{"formula": "tetragonal palladium phosphide (Pd₈P)", "sg": "I4/mmm, tetragonal", "xc": "r²SCAN", "real part of the dielectric function at 633 nm": -16, "imaginary part of the dielectric function at 633 nm": 21}